Calculations on CaMgGe2O6 (C2/c) with r2SCAN yield a single-crystal elastic constant C44 of 67.0 GPa, a single-crystal elastic constant C55 of 44.1 GPa, a single-crystal elastic constant C66 of 63.6 GPa, a single-crystal elastic constant C15 of 19.0 GPa, a single-crystal elastic constant C25 of 9.5 GPa and a single-crystal elastic constant C35 of 10.2 GPa.
Calculations on MgV4O8 (C2, monoclinic) with r²SCAN+U yield a single-crystal elastic constant C11 of 216 GPa, a single-crystal elastic constant C12 of 114 GPa, a single-crystal elastic constant C13 of 103 GPa, a single-crystal elastic constant C22 of 168 GPa, a single-crystal elastic constant C23 of 94.0 GPa and a single-crystal elastic constant C33 of 200 GPa.
Calculations on La4MgTi3O12 (P-1, triclinic) with r²SCAN+U yield a single-crystal elastic constant C11 of 284 GPa, a single-crystal elastic constant C12 of 119 GPa, a single-crystal elastic constant C13 of 126 GPa, a single-crystal elastic constant C22 of 210 GPa, a single-crystal elastic constant C23 of 106 GPa and a single-crystal elastic constant C33 of 279 GPa.
Calculations on CaY2ZrO6 (R3, rhombohedral) with r2SCAN yield a single-crystal elastic constant C15 of 6.7 GPa.
With r2SCAN, we obtain for La4ZnGaN (Cmcm, orthorhombic) a single-crystal elastic constant C11 of 94.1 GPa, a single-crystal elastic constant C12 of 41.0 GPa, a single-crystal elastic constant C13 of 31.9 GPa, a single-crystal elastic constant C22 of 97.4 GPa, a single-crystal elastic constant C23 of 41.2 GPa and a single-crystal elastic constant C33 of 94.1 GPa.
With r2SCAN, we obtain for La2Ir2Ge2C (C2/m, monoclinic) a single-crystal elastic constant C46 of 6.4 GPa.
Calculations on CaSc2HfS6 (R3, rhombohedral) with r2SCAN yield a single-crystal elastic constant C15 of 4.2 GPa.
With r2SCAN, we obtain for TiWB2 (Amm2, orthorhombic) a single-crystal elastic constant C11 of 616 GPa, a single-crystal elastic constant C12 of 176 GPa, a single-crystal elastic constant C13 of 112 GPa, a single-crystal elastic constant C22 of 554 GPa, a single-crystal elastic constant C23 of 143 GPa and a single-crystal elastic constant C33 of 619 GPa.
Calculations on Mg4RhPt (C2/m, monoclinic) with r2SCAN yield a single-crystal elastic constant C46 of 2.6 GPa.
With r²SCAN+U+rVV10, we obtain for Cr2MoO8 (Cm, monoclinic) a single-crystal elastic constant C44 of 20.6 GPa, a single-crystal elastic constant C55 of 29.5 GPa, a single-crystal elastic constant C66 of 63.6 GPa, a single-crystal elastic constant C15 of -10.3 GPa, a single-crystal elastic constant C25 of 1.6 GPa and a single-crystal elastic constant C35 of 5.4 GPa.
Calculations on Ba3TeO6 (P21/c) with r2SCAN yield a single-crystal elastic constant C44 of 25.8 GPa, a single-crystal elastic constant C55 of 25.7 GPa, a single-crystal elastic constant C66 of 55.1 GPa, a single-crystal elastic constant C15 of -6.3 GPa, a single-crystal elastic constant C25 of 11.7 GPa and a single-crystal elastic constant C35 of -8.2 GPa.
Calculations on Ca2HfO4 (Pbam) with r2SCAN yield a single-crystal elastic constant C44 of 91.6 GPa, a single-crystal elastic constant C55 of 51.2 GPa and a single-crystal elastic constant C66 of 81.5 GPa.
Calculations on Ni2Si (Cmcm) with r2SCAN yield a single-crystal elastic constant C44 of 123 GPa, a single-crystal elastic constant C55 of 112 GPa and a single-crystal elastic constant C66 of 8.1 GPa.
Calculations on TaNb2Pd (Cmmm, orthorhombic) with r2SCAN yield a single-crystal elastic constant C44 of 46.0 GPa, a single-crystal elastic constant C55 of 90.4 GPa and a single-crystal elastic constant C66 of 75.7 GPa.
Calculations on La3PtNTe (P21/m, monoclinic) with r²SCAN+rVV10 yield a single-crystal elastic constant C44 of 23.0 GPa, a single-crystal elastic constant C55 of 16.8 GPa, a single-crystal elastic constant C66 of 16.7 GPa, a single-crystal elastic constant C15 of -1.1 GPa, a single-crystal elastic constant C25 of -0.6 GPa and a single-crystal elastic constant C35 of -0.2 GPa.
Calculations on Cu4AgAl3 (Pmma, orthorhombic) with r2SCAN yield a single-crystal elastic constant C44 of 74.1 GPa, a single-crystal elastic constant C55 of 39.1 GPa and a single-crystal elastic constant C66 of 81.8 GPa.
Calculations on La2Rh4InSn3 (P-4m2) with r2SCAN yield a single-crystal elastic constant C11 of 149 GPa, a single-crystal elastic constant C12 of 91.7 GPa, a single-crystal elastic constant C13 of 106 GPa, a single-crystal elastic constant C33 of 152 GPa, a single-crystal elastic constant C44 of 26.9 GPa and a single-crystal elastic constant C66 of 29.0 GPa.
Calculations on InZr3F15 (R-3c, rhombohedral) with r2SCAN yield a single-crystal elastic constant C11 of 150 GPa, a single-crystal elastic constant C12 of 55.7 GPa, a single-crystal elastic constant C13 of 76.7 GPa, a single-crystal elastic constant C33 of 191 GPa, a single-crystal elastic constant C44 of 88.5 GPa and a single-crystal elastic constant C14 of 41.5 GPa.
Calculations on BaHo4Si5O17 (P21/m, monoclinic) with r2SCAN yield a single-crystal elastic constant C44 of 46.6 GPa, a single-crystal elastic constant C55 of 64.7 GPa, a single-crystal elastic constant C66 of 66.9 GPa, a single-crystal elastic constant C15 of 9.9 GPa, a single-crystal elastic constant C25 of 19.3 GPa and a single-crystal elastic constant C35 of -17.9 GPa.
With r²SCAN+rVV10, we obtain for C4H6ClLiO6 (P-1) a single-crystal elastic constant C44 of 6.5 GPa, a single-crystal elastic constant C55 of 6.5 GPa, a single-crystal elastic constant C66 of 12.1 GPa, a single-crystal elastic constant C14 of -0.6 GPa, a single-crystal elastic constant C15 of -1.4 GPa and a single-crystal elastic constant C16 of 1.2 GPa.
Calculations on Sr2ZnGaN (P21/m, monoclinic) with r2SCAN yield a single-crystal elastic constant C44 of 28.3 GPa, a single-crystal elastic constant C55 of 12.6 GPa, a single-crystal elastic constant C66 of 30.2 GPa, a single-crystal elastic constant C15 of 5.5 GPa, a single-crystal elastic constant C25 of -6.4 GPa and a single-crystal elastic constant C35 of 9.1 GPa.
With r²SCAN+rVV10, we obtain for MgMnTe2 (R3m, rhombohedral) a single-crystal elastic constant C11 of 60.6 GPa, a single-crystal elastic constant C12 of 32.4 GPa, a single-crystal elastic constant C13 of 28.9 GPa, a single-crystal elastic constant C33 of 63.6 GPa, a single-crystal elastic constant C44 of 10.8 GPa and a single-crystal elastic constant C14 of -4.6 GPa.
Calculations on C6H14CuN4O12 (P-1, triclinic) with r²SCAN+rVV10 yield a single-crystal elastic constant C44 of 12.8 GPa, a single-crystal elastic constant C55 of 17.9 GPa, a single-crystal elastic constant C66 of 18.6 GPa, a single-crystal elastic constant C14 of 0.6 GPa, a single-crystal elastic constant C15 of -7.1 GPa and a single-crystal elastic constant C16 of -23.5 GPa.
With r2SCAN, we obtain for ZrIrP (Pnma) a single-crystal elastic constant C11 of 321 GPa, a single-crystal elastic constant C12 of 191 GPa, a single-crystal elastic constant C13 of 161 GPa, a single-crystal elastic constant C22 of 348 GPa, a single-crystal elastic constant C23 of 148 GPa and a single-crystal elastic constant C33 of 423 GPa.
With r2SCAN, we obtain for AlPSeS3 (P1, triclinic) a single-crystal elastic constant C44 of 27.6 GPa, a single-crystal elastic constant C55 of 29.2 GPa, a single-crystal elastic constant C66 of 15.1 GPa, a single-crystal elastic constant C14 of 0.7 GPa, a single-crystal elastic constant C15 of -0.9 GPa and a single-crystal elastic constant C16 of 1.2 GPa.
Calculations on C8H18MnN16O6 (P-1, triclinic) with r²SCAN+rVV10 yield a single-crystal elastic constant C24 of 0.7 GPa, a single-crystal elastic constant C25 of -2.1 GPa, a single-crystal elastic constant C26 of 0.6 GPa, a single-crystal elastic constant C34 of 1.8 GPa, a single-crystal elastic constant C35 of -8.0 GPa and a single-crystal elastic constant C36 of 1.2 GPa.
Calculations on ZrCoSn (P-62m, hexagonal) with r2SCAN yield a single-crystal elastic constant C11 of 243 GPa, a single-crystal elastic constant C12 of 78.6 GPa, a single-crystal elastic constant C13 of 111 GPa, a single-crystal elastic constant C33 of 183 GPa and a single-crystal elastic constant C44 of 103 GPa.
With r2SCAN, we obtain for Ti3Nb4Mo2 (C2/m, monoclinic) a single-crystal elastic constant C44 of 43.0 GPa, a single-crystal elastic constant C55 of 41.2 GPa, a single-crystal elastic constant C66 of 19.1 GPa, a single-crystal elastic constant C15 of -8.4 GPa, a single-crystal elastic constant C25 of 1.1 GPa and a single-crystal elastic constant C35 of -6.1 GPa.
Calculations on perovskite NaOsO3 with r2SCAN yield a single-crystal elastic constant C11 of 299 GPa, a single-crystal elastic constant C12 of 75.1 GPa, a single-crystal elastic constant C13 of 150 GPa, a single-crystal elastic constant C22 of 378 GPa, a single-crystal elastic constant C23 of 57.3 GPa and a single-crystal elastic constant C33 of 270 GPa.
Calculations on Li3RhF6 (R-3, rhombohedral) with r2SCAN yield a single-crystal elastic constant C15 of 8.9 GPa.
With r2SCAN, we obtain for CaC2 (I4/mmm) (remark: elastically unstable) a single-crystal elastic constant C11 of 105 GPa, a single-crystal elastic constant C12 of 29.9 GPa, a single-crystal elastic constant C13 of 18.9 GPa, a single-crystal elastic constant C33 of 235 GPa, a single-crystal elastic constant C44 of -0.6 GPa and a single-crystal elastic constant C66 of 45.3 GPa.
Calculations on LaIr2SnSb (P4/nmm, tetragonal) with r2SCAN yield a single-crystal elastic constant C11 of 195 GPa, a single-crystal elastic constant C12 of 90.4 GPa, a single-crystal elastic constant C13 of 129 GPa, a single-crystal elastic constant C33 of 209 GPa, a single-crystal elastic constant C44 of 48.8 GPa and a single-crystal elastic constant C66 of 42.7 GPa.